Calculated properties

| Compound | Space group | Case | Functional | Remark | Result |
|---|---|---|---|---|---|
| Ag2AlBSe4 | I-4 | - | r²SCAN+rVV10 | - | static dielectric constant 9.4 |
| LuCo(BO$_3$)$_2$ | R-3, rhombohedral | - | r2SCAN meta-GGA | - | formation energy -2.60 eV/atom |
| Ga$_6$Ge$_2$SiS$_3$ | I-42d, tetragonal | - | evGW0 | - | calculated band gap 1.94 eV |
| Tl$_2$CdSnSe$_4$ | I-42m, tetragonal | - | r²SCAN+rVV10 | - | volume 27.9 Å³/atom |
| Li$_3$PdH$_3$ | P4/mmm, tetragonal | - | DFT (PBEsol) | - | volume 9.2 Å³/atom |
| LiMgAg | I4mm, tetragonal | - | DFT (PBEsol) | - | volume 17.1 Å³/atom |
| RhSeBr | P6$_3$mc, hexagonal | - | HSE06 hybrid DFT | - | calculated least direct gap 2.14 eV |
| B$_2$SO$_6$ | Ibam, orthorhombic | - | r²SCAN+rVV10 | without LO-TO splitting | highest zone-center phonon frequency 1333 cm-1 |
| TlNdS$_2$ | R-3m, rhombohedral | - | r²SCAN+rVV10 | - | formation energy -1.68 eV/atom |
| Zr$_5$CuPb$_3$ | P6$_3$/mcm, hexagonal | - | r2SCAN meta-GGA | - | share of sunlight that a flat surface absorbs 49 %; plasmonic quality −ε1/ε2 at 300 nm 0.00; reflectance at 300 nm 45 %; transmittance of daylight through a film 10 nm thick 25 %; contrast of the reflectance between polarisations at 300 nm 2 points; ratio of the second-greatest to the greatest of the three principal plasma energies 0.43 |
| ScGa2AsO6 | P-3 | - | HSE06 hybrid DFT | - | calculated least direct gap 5.11 eV |
| NaNbS$_3$ | Pna2$_1$, orthorhombic | - | r2SCAN meta-GGA | - | electronic permittivity by r2SCAN 12.58 |
| Sr3PbN | Pm-3m | wavelength: 633, thickness: 10 | DFT (PBE) | - | least plasma energy over polarisations 2.36 eV; width of the clear window above the lowest plasmon 0.00 eV; reflectance at 633 nm 21 %; plasmonic quality −ε1/ε2 at 633 nm 0.00; lightness L* 61; redness a* -4 |
| LiMnB4 | Immm | - | r2SCAN meta-GGA | - | formation energy -0.20 eV/atom |
| YbAlF$_5$ | C2/c, monoclinic | U: 5, valence: 2 | r²SCAN+U, with Yb²⁺ and U = 5 eV | - | band gap with the 4f electrons by r2SCAN+U 2.35 eV |
| Cs2Cr2O7 | C2/m | - | the Bethe-Salpeter equation (on r²SCAN's bands) | - | binding energy of the lowest singlet exciton by the Bethe-Salpeter equation 2.632 eV; height of the first bright exciton above the lowest singlet 675 meV; total oscillator strength of the first bright exciton 0.30 per nm³; height of the lowest singlet exciton above the lowest triplet 413.3 meV |